DFT results

Task: estimate the PBEsol result for a (11-20)-oriented film of tantalum nitride (TaN) (thickness ≈ 7 Å).
Answer: density of states within about 0.2 eV of the Fermi level 0.539 states/eV per atom

Task: estimate the PBEsol result for the (11-20) facet of strontium nitride (Sr2N) (No. 166) (5.7 Å thick film).
Answer: density of states within about 0.2 eV of the Fermi level 0.637 states/eV per atom